Relaxed structures from a DFT study of these cases:
- a 2-atom Nb cluster on Pt(111)
- a single Nb adatom on Pt(111)
- a 3-atom Nb cluster on Pt(111)
- a 4-atom Nb cluster on Pt(111)
- a 5-atom Nb cluster on Pt(111)
- a 6-atom Nb cluster on Pt(111)

They can include metastable forms and reference structures, such as a clean host or a free molecule. Learned potentials proposed many of the starting structures, and made any amorphous part.

A slab (Nb6Pt64, net moment 3.5 μB), relaxed in r2SCAN+rVV10 with the first 32 atoms held:
70
Lattice="11.1036 0 0 5.5518 9.616 0 0 0 25.3" pbc="T T F"
Pt 1.388 0.801 2
Pt 4.164 0.801 2
Pt 6.94 0.801 2
Pt 9.716 0.801 2
Pt 2.776 3.205 2
Pt 5.552 3.205 2
Pt 8.328 3.205 2
Pt 11.104 3.205 2
Pt 4.164 5.609 2
Pt 6.94 5.609 2
Pt 9.716 5.609 2
Pt 12.492 5.609 2
Pt 5.552 8.013 2
Pt 8.328 8.013 2
Pt 11.104 8.013 2
Pt 13.879 8.013 2
Pt 2.776 1.603 4.266
Pt 5.552 1.603 4.266
Pt 8.328 1.603 4.266
Pt 11.104 1.603 4.266
Pt 4.164 4.007 4.266
Pt 6.94 4.007 4.266
Pt 9.716 4.007 4.266
Pt 12.492 4.007 4.266
Pt 5.552 6.411 4.266
Pt 8.328 6.411 4.266
Pt 11.104 6.411 4.266
Pt 13.879 6.411 4.266
Pt 6.94 8.815 4.266
Pt 9.716 8.815 4.266
Pt 12.492 8.815 4.266
Pt 15.267 8.815 4.266
Pt 5.535 0 6.535
Pt 6.933 2.416 6.532
Pt 9.713 2.408 6.547
Pt 12.491 2.407 6.54
Pt 5.538 4.819 6.523
Pt 11.095 4.797 6.549
Pt 13.865 4.797 6.543
Pt 6.94 7.209 6.536
Pt 9.701 7.21 6.547
Pt 12.48 7.213 6.546
Pt 15.25 7.21 6.536
Pt 5.549 9.605 6.518
Pt 8.339 9.608 6.543
Pt 13.886 9.6 6.51
Pt 4.153 2.413 6.555
Pt 8.327 4.794 6.559
Pt 6.925 0.694 8.755
Pt 1.395 0.757 8.77
Pt 9.694 0.788 8.818
Pt 4.268 0.906 8.917
Pt 11.123 3.248 8.929
Pt 5.494 3.304 8.867
Pt 8.305 3.266 8.92
Pt 4.114 5.607 8.873
Pt 6.909 5.592 8.854
Pt 9.722 5.615 8.874
Pt 12.467 5.611 8.857
Pt 5.518 7.891 8.888
Pt 8.304 7.889 8.94
Pt 13.856 7.915 8.946
Pt 11.066 7.968 8.897
Pt 2.779 3.247 8.964
Nb 6.83 2.198 10.766
Nb 8.533 9.594 10.762
Nb 5.539 9.469 10.88
Nb 8.26 0.062 10.978
Nb 1.528 2.16 10.974
Nb 9.719 2.327 10.973

A slab (Nb6Pt64, net moment 1.8 μB), relaxed in r2SCAN+rVV10 with the first 32 atoms held:
70
Lattice="11.1036 0 0 5.5518 9.616 0 0 0 25.3" pbc="T T F"
Pt 1.388 0.801 2
Pt 4.164 0.801 2
Pt 6.94 0.801 2
Pt 9.716 0.801 2
Pt 2.776 3.205 2
Pt 5.552 3.205 2
Pt 8.328 3.205 2
Pt 11.104 3.205 2
Pt 4.164 5.609 2
Pt 6.94 5.609 2
Pt 9.716 5.609 2
Pt 12.492 5.609 2
Pt 5.552 8.013 2
Pt 8.328 8.013 2
Pt 11.104 8.013 2
Pt 13.879 8.013 2
Pt 2.776 1.603 4.266
Pt 5.552 1.603 4.266
Pt 8.328 1.603 4.266
Pt 11.104 1.603 4.266
Pt 4.164 4.007 4.266
Pt 6.94 4.007 4.266
Pt 9.716 4.007 4.266
Pt 12.492 4.007 4.266
Pt 5.552 6.411 4.266
Pt 8.328 6.411 4.266
Pt 11.104 6.411 4.266
Pt 13.879 6.411 4.266
Pt 6.94 8.815 4.266
Pt 9.716 8.815 4.266
Pt 12.492 8.815 4.266
Pt 15.267 8.815 4.266
Pt 1.405 2.393 6.507
Pt 4.155 2.422 6.54
Pt 9.679 2.426 6.504
Pt 5.522 4.826 6.542
Pt 11.101 4.837 6.516
Pt 6.921 7.212 6.539
Pt 5.57 9.608 6.507
Pt 8.337 9.611 6.526
Pt 13.854 9.605 6.516
Pt 5.555 0.015 6.552
Pt 6.92 2.421 6.559
Pt 8.303 4.818 6.559
Pt 13.854 4.821 6.569
Pt 9.705 7.202 6.553
Pt 12.493 7.212 6.582
Pt 15.244 7.229 6.568
Pt 9.776 0.788 8.715
Pt 11.146 3.162 8.715
Pt 1.457 0.763 8.907
Pt 4.124 0.81 8.873
Pt 6.857 0.778 8.899
Pt 2.74 3.231 8.906
Pt 8.331 3.204 8.903
Pt 5.408 3.269 8.879
Pt 4.096 5.649 8.884
Pt 6.814 5.704 8.879
Pt 9.694 5.693 8.9
Pt 5.513 8.032 8.905
Pt 8.3 8.045 8.872
Pt 11.055 8.042 8.858
Pt 12.491 5.656 8.996
Pt 13.84 7.991 8.996
Nb 8.55 0.204 10.782
Nb 11.039 4.515 10.783
Nb 11.144 1.58 10.868
Nb 6.683 2.555 10.866
Nb 8.067 4.953 10.867
Nb 9.161 2.726 11.831

A slab (Nb6Pt64, net moment 1.5 μB), relaxed in RPBE with the first 32 atoms held:
70
Lattice="11.2939 0 0 5.6469 9.7808 0 0 0 25.7336" pbc="T T F"
Pt 1.412 0.815 2.034
Pt 4.235 0.815 2.034
Pt 7.059 0.815 2.034
Pt 9.883 0.815 2.034
Pt 2.824 3.26 2.034
Pt 5.647 3.26 2.034
Pt 8.471 3.26 2.034
Pt 11.294 3.26 2.034
Pt 4.235 5.705 2.034
Pt 7.059 5.705 2.034
Pt 9.883 5.705 2.034
Pt 12.706 5.705 2.034
Pt 5.647 8.15 2.034
Pt 8.471 8.15 2.034
Pt 11.294 8.15 2.034
Pt 14.117 8.15 2.034
Pt 2.824 1.631 4.339
Pt 5.647 1.631 4.339
Pt 8.471 1.631 4.339
Pt 11.294 1.631 4.339
Pt 4.235 4.076 4.339
Pt 7.059 4.076 4.339
Pt 9.883 4.076 4.339
Pt 12.706 4.076 4.339
Pt 5.647 6.521 4.339
Pt 8.471 6.521 4.339
Pt 11.294 6.521 4.339
Pt 14.117 6.521 4.339
Pt 7.059 8.966 4.339
Pt 9.883 8.966 4.339
Pt 12.706 8.966 4.339
Pt 15.529 8.966 4.339
Pt 5.628 0.005 6.648
Pt 7.052 2.455 6.646
Pt 12.706 2.45 6.644
Pt 5.632 4.899 6.63
Pt 7.055 7.335 6.644
Pt 9.865 7.336 6.648
Pt 15.512 7.336 6.646
Pt 5.643 9.77 6.622
Pt 14.122 9.767 6.618
Pt 4.225 2.453 6.67
Pt 9.88 2.451 6.654
Pt 8.468 4.874 6.667
Pt 11.287 4.879 6.659
Pt 14.104 4.878 6.652
Pt 12.697 7.34 6.651
Pt 8.482 9.776 6.652
Pt 7.042 0.694 8.909
Pt 1.401 0.783 8.899
Pt 9.853 0.806 8.956
Pt 5.59 3.367 9.023
Pt 4.186 5.71 9.013
Pt 7.026 5.696 8.986
Pt 9.889 5.722 9.007
Pt 12.684 5.719 9
Pt 11.253 8.106 9.025
Pt 4.343 0.934 9.095
Pt 2.827 3.309 9.125
Pt 8.458 3.333 9.082
Pt 11.318 3.317 9.088
Pt 5.61 8.033 9.052
Pt 8.441 8.032 9.084
Pt 14.094 8.053 9.107
Nb 6.987 2.236 10.919
Nb 8.619 9.766 10.908
Nb 1.52 2.193 11.135
Nb 5.633 9.676 11.05
Nb 8.429 0.109 11.162
Nb 9.888 2.345 11.156

A slab (Nb6Pt64, net moment 0.3 μB), relaxed in PBEsol with the first 32 atoms held:
70
Lattice="11.0829 0 0 5.5415 9.5981 0 0 0 25.2529" pbc="T T F"
Pt 1.386 0.799 1.996
Pt 4.156 0.799 1.996
Pt 6.927 0.799 1.996
Pt 9.698 0.799 1.996
Pt 2.771 3.199 1.996
Pt 5.542 3.199 1.996
Pt 8.312 3.199 1.996
Pt 11.083 3.199 1.996
Pt 4.156 5.599 1.996
Pt 6.927 5.599 1.996
Pt 9.698 5.599 1.996
Pt 12.469 5.599 1.996
Pt 5.542 7.998 1.996
Pt 8.312 7.998 1.996
Pt 11.083 7.998 1.996
Pt 13.853 7.998 1.996
Pt 2.771 1.6 4.258
Pt 5.542 1.6 4.258
Pt 8.312 1.6 4.258
Pt 11.083 1.6 4.258
Pt 4.156 4 4.258
Pt 6.927 4 4.258
Pt 9.698 4 4.258
Pt 12.469 4 4.258
Pt 5.542 6.399 4.258
Pt 8.312 6.399 4.258
Pt 11.083 6.399 4.258
Pt 13.853 6.399 4.258
Pt 6.927 8.799 4.258
Pt 9.698 8.799 4.258
Pt 12.469 8.799 4.258
Pt 15.239 8.799 4.258
Pt 5.524 0.003 6.524
Pt 4.149 2.407 6.542
Pt 6.922 2.41 6.519
Pt 9.696 2.406 6.524
Pt 12.471 2.408 6.513
Pt 5.531 4.807 6.509
Pt 8.312 4.79 6.538
Pt 11.078 4.795 6.533
Pt 13.842 4.792 6.528
Pt 6.928 7.196 6.519
Pt 9.686 7.199 6.528
Pt 12.46 7.203 6.529
Pt 15.223 7.197 6.519
Pt 5.537 9.584 6.495
Pt 8.327 9.592 6.526
Pt 13.855 9.583 6.495
Pt 6.908 0.703 8.745
Pt 1.367 0.782 8.717
Pt 9.675 0.798 8.777
Pt 5.495 3.29 8.845
Pt 4.123 5.602 8.833
Pt 6.906 5.592 8.818
Pt 9.707 5.618 8.84
Pt 12.456 5.617 8.832
Pt 4.245 0.898 8.912
Pt 2.784 3.248 8.923
Pt 8.307 3.27 8.883
Pt 11.112 3.263 8.884
Pt 5.515 7.891 8.86
Pt 8.292 7.905 8.895
Pt 13.839 7.915 8.909
Pt 11.054 7.964 8.852
Nb 6.882 2.218 10.742
Nb 8.412 9.594 10.734
Nb 1.464 2.195 10.932
Nb 5.543 9.505 10.86
Nb 8.29 0.103 10.954
Nb 9.722 2.335 10.953

A slab (Nb6Pt64), relaxed in RPBE with the first 32 atoms held:
70
Lattice="11.2939 0 0 5.6469 9.7808 0 0 0 25.7336" pbc="T T F"
Pt 1.412 0.815 2.034
Pt 4.235 0.815 2.034
Pt 7.059 0.815 2.034
Pt 9.883 0.815 2.034
Pt 2.824 3.26 2.034
Pt 5.647 3.26 2.034
Pt 8.471 3.26 2.034
Pt 11.294 3.26 2.034
Pt 4.235 5.705 2.034
Pt 7.059 5.705 2.034
Pt 9.883 5.705 2.034
Pt 12.706 5.705 2.034
Pt 5.647 8.15 2.034
Pt 8.471 8.15 2.034
Pt 11.294 8.15 2.034
Pt 14.117 8.15 2.034
Pt 2.824 1.631 4.339
Pt 5.647 1.631 4.339
Pt 8.471 1.631 4.339
Pt 11.294 1.631 4.339
Pt 4.235 4.076 4.339
Pt 7.059 4.076 4.339
Pt 9.883 4.076 4.339
Pt 12.706 4.076 4.339
Pt 5.647 6.521 4.339
Pt 8.471 6.521 4.339
Pt 11.294 6.521 4.339
Pt 14.117 6.521 4.339
Pt 7.059 8.966 4.339
Pt 9.883 8.966 4.339
Pt 12.706 8.966 4.339
Pt 15.529 8.966 4.339
Pt 2.827 -0.001 6.631
Pt 1.427 2.437 6.61
Pt 4.229 2.466 6.645
Pt 9.846 2.467 6.616
Pt 11.291 4.919 6.625
Pt 7.038 7.332 6.645
Pt 5.662 9.773 6.61
Pt 14.091 9.77 6.625
Pt 5.651 0.018 6.66
Pt 7.044 2.465 6.67
Pt 5.616 4.909 6.652
Pt 8.446 4.895 6.67
Pt 14.086 4.909 6.676
Pt 9.869 7.324 6.66
Pt 12.705 7.337 6.699
Pt 15.498 7.355 6.676
Pt 9.956 0.788 8.858
Pt 11.357 3.211 8.858
Pt 4.181 0.828 9.007
Pt 6.957 0.803 9.046
Pt 2.796 3.294 9.034
Pt 5.504 3.326 9.037
Pt 4.157 5.752 9.023
Pt 6.931 5.799 9.037
Pt 9.841 5.801 9.047
Pt 5.604 8.16 9.036
Pt 8.433 8.193 9.006
Pt 11.238 8.184 8.993
Pt 1.475 0.78 9.077
Pt 8.486 3.252 9.067
Pt 12.686 5.753 9.18
Pt 14.066 8.143 9.179
Nb 8.671 0.275 10.95
Nb 11.289 1.631 11.025
Nb 6.81 2.611 11.045
Nb 11.153 4.578 10.95
Nb 8.201 5.024 11.044
Nb 9.281 2.793 12.059

A slab (Nb6Pt64), relaxed in PBEsol with the first 32 atoms held:
70
Lattice="11.0829 0 0 5.5415 9.5981 0 0 0 25.2529" pbc="T T F"
Pt 1.386 0.799 1.996
Pt 4.156 0.799 1.996
Pt 6.927 0.799 1.996
Pt 9.698 0.799 1.996
Pt 2.771 3.199 1.996
Pt 5.542 3.199 1.996
Pt 8.312 3.199 1.996
Pt 11.083 3.199 1.996
Pt 4.156 5.599 1.996
Pt 6.927 5.599 1.996
Pt 9.698 5.599 1.996
Pt 12.469 5.599 1.996
Pt 5.542 7.998 1.996
Pt 8.312 7.998 1.996
Pt 11.083 7.998 1.996
Pt 13.853 7.998 1.996
Pt 2.771 1.6 4.258
Pt 5.542 1.6 4.258
Pt 8.312 1.6 4.258
Pt 11.083 1.6 4.258
Pt 4.156 4 4.258
Pt 6.927 4 4.258
Pt 9.698 4 4.258
Pt 12.469 4 4.258
Pt 5.542 6.399 4.258
Pt 8.312 6.399 4.258
Pt 11.083 6.399 4.258
Pt 13.853 6.399 4.258
Pt 6.927 8.799 4.258
Pt 9.698 8.799 4.258
Pt 12.469 8.799 4.258
Pt 15.239 8.799 4.258
Pt 5.55 0.009 6.533
Pt 1.408 2.385 6.492
Pt 4.153 2.414 6.523
Pt 6.913 2.413 6.541
Pt 9.668 2.417 6.487
Pt 5.519 4.813 6.526
Pt 8.294 4.806 6.541
Pt 11.087 4.823 6.497
Pt 6.914 7.195 6.523
Pt 9.695 7.188 6.533
Pt 15.221 7.212 6.55
Pt 5.565 9.587 6.492
Pt 8.325 9.592 6.51
Pt 13.836 9.584 6.497
Pt 13.833 4.809 6.55
Pt 12.476 7.195 6.567
Pt 9.761 0.784 8.69
Pt 11.129 3.155 8.689
Pt 4.128 0.803 8.834
Pt 4.102 5.631 8.845
Pt 8.296 8.023 8.833
Pt 11.047 8.02 8.828
Pt 1.458 0.759 8.88
Pt 6.855 0.773 8.86
Pt 2.747 3.219 8.865
Pt 8.326 3.192 8.874
Pt 5.415 3.254 8.855
Pt 6.817 5.682 8.856
Pt 9.686 5.676 8.859
Pt 5.514 8.011 8.865
Pt 12.473 5.635 8.968
Pt 13.825 7.978 8.967
Nb 8.533 0.214 10.764
Nb 11.117 1.582 10.827
Nb 6.7 2.524 10.837
Nb 11.007 4.502 10.764
Nb 8.091 4.934 10.837
Nb 9.141 2.719 11.802
